crystal & symmetry & method & result \\
\hline
TiAg$_{2}$K$_{2}$S$_{4}$ & C2 & DFT-r2SCAN & density 3.348 g/cm³; mean distance to the nearest neighbour 2.512 Å; lattice constant a 11.48 Å; lattice constant b 12.26 Å; lattice constant c 7.258 Å; β of the conventional cell 114.1 ° \\
Al$_{2}$CaTe$_{4}$ & P$\bar{4}$2m & DFT-HSE06 & density 3.882 g/cm³; mean distance to the nearest neighbour 2.697 Å; lattice constant a 5.973 Å; lattice constant c 7.247 Å; mean distance from the Ca site to its 4 nearest neighbours 3.053 Å \\